First-principles data

non-crystalline Ga-Zn oxide of metal composition Ga:Zn = 1:5, Zn atom (bonded to 4 O at 1.87 to 2.34 Å), pristine structure from quench run 3
functional: r²SCAN with semicore states
remark: such values missed their lab check; a learned potential made the glass
quadrupole coupling C_Q of ⁶⁷Zn: 39.0 MHz

non-crystalline Ga-Zn oxide of metal composition Ga:Zn = 1:2, Zn atom (bonded to 4 O at 1.86 to 2.03 Å), pristine structure from quench run 4
functional: r²SCAN with semicore states
remark: such values missed their lab check; a learned potential made the glass; the sign means little, as η is near 1
quadrupole coupling C_Q of ⁶⁷Zn: 31.1 MHz

non-crystalline In-Zn oxide of metal composition In:Zn = 1:3, Zn atom (bonded to 4 O; 3.61 Å from the defect) at an O vacancy (charge +2; the missing O was bonded to 1 In and 3 Zn; nearest metals Zn at 2.1 Å, Zn at 2.1 Å, In at 2.5 Å, Zn at 2.8 Å and In at 3.3 Å)
functional: r2SCAN meta-GGA
remark: such values missed their lab check; a learned potential made the glass
quadrupole coupling C_Q of ⁶⁷Zn: 26.0 MHz
field-gradient asymmetry η: 0.30

non-crystalline In-Zn oxide of metal composition In:Zn = 1:5, Zn atom (bonded to 5 O at 1.97 to 2.23 Å), pristine structure from quench run 4
functional: r²SCAN with semicore states
remark: such values missed their lab check; a learned potential made the glass
quadrupole coupling C_Q of ⁶⁷Zn: -16.4 MHz

non-crystalline Ga-Zn oxide of metal composition Ga:Zn = 1:1, Zn atom (bonded to 4 O; 3.89 Å from the defect) at an O vacancy holding one H (charge +1; as H on metal; the missing O was bonded to 1 Ga and 3 Zn; nearest metals Zn at 1.7 Å, Zn at 2.0 Å, Ga at 2.1 Å, Zn at 2.9 Å and Ga at 3.4 Å)
functional: HSE06 on r²SCAN geometries
remark: such values missed their lab check; a learned potential made the glass
quadrupole coupling C_Q of ⁶⁷Zn: 24.2 MHz

a-In–Ga–Zn–O with cation ratio In:Ga:Zn = 1:3:6, Zn atom (bonded to 4 O; 3.96 Å from the defect) at an O vacancy holding two H (charge 0; as two H on metals; the missing O was bonded to 2 Ga and 1 Zn; nearest metals Ga at 1.8 Å, Ga at 1.9 Å, Zn at 2.5 Å, Ga at 2.6 Å and Zn at 3.2 Å)
functional: LAK on r²SCAN geometries
remark: such values missed their lab check; a learned potential made the glass
quadrupole coupling C_Q of ⁶⁷Zn: -35.8 MHz

non-crystalline In-Zn oxide of metal composition In:Zn = 1:2, Zn atom (with a share of the trapped electrons; neighbours O at 1.96, 2.02 and 2.06 Å; nearest metal Zn at 2.46 Å; 1.78 Å from the defect) at an O vacancy holding one H (charge -1; as H on metal; the missing O was bonded to 5 Zn; nearest metals Zn at 1.8 Å, Zn at 1.9 Å, Zn at 2.1 Å, Zn at 2.2 Å and Zn at 2.3 Å)
functional: r2SCAN meta-GGA
remark: such values missed their lab check; a learned potential made the glass; it may ionize in a larger cell; metals trap two of the electrons, and in HSE06 such forms are almost never as stable as charge +1
quadrupole coupling C_Q of ⁶⁷Zn: -15.4 MHz
field-gradient asymmetry η: 0.33

amorphous In-Zn oxide (In:Zn = 2:1), Zn atom (bonded to 5 O; to 4 O without the defect; 2.28 Å from the defect) at interstitial H (charge +1; as a hydroxyl; nearest metals Zn at 2.3 Å, Zn at 2.4 Å, In at 2.7 Å, Zn at 2.9 Å and In at 2.9 Å)
functional: r2SCAN meta-GGA
remark: such values missed their lab check; a learned potential made the glass
quadrupole coupling C_Q of ⁶⁷Zn: -11.8 MHz
field-gradient asymmetry η: 0.20